DFT results

B(OH)2-OSi(OH)3 + H3PO4 reaction in water (B–O cleavage, borosilicate glass cluster model), no further explicit waters, etchant at 1 mol/L, associative path | ωB97M-V/C-PCM//B3LYP-D4 (remark: this method missed its lab check) | ΔG of the reactant complex vs. separated reactants (25 °C) 1.8 kJ mol⁻¹ | Gibbs free energy difference ΔG at 25 °C of transition state 1 (B-O formation accompanied by H transfer) with respect to the sum of the isolated reactants 49.7 kJ mol⁻¹ | G(adduct intermediate) − G(separated reactants) at 25 °C 47.4 kJ mol⁻¹ | ΔG of TS2 vs. separated reactants (B–O cleavage, 25 °C) 50.2 kJ mol⁻¹ | Gibbs free energy of the product complex relative to the separated reactants at 25 °C 18.4 kJ mol⁻¹
amorphous In-Ga-Zn oxide (In:Ga:Zn = 3:1:1), O atom (bonded to 3 In and 1 Ga; 3.91 Å from the defect) at an O vacancy holding one H (charge +1; as H on metal; the missing O was bonded to 4 In; nearest metals In at 2.1 Å, In at 2.2 Å, In at 2.6 Å, In at 2.6 Å and In at 3.7 Å) | DFT (r2SCAN) (remark: such values missed their lab check; a learned potential made the glass) | ¹⁷O quadrupolar coupling constant C_Q 2.02 MHz | η (EFG) 0.29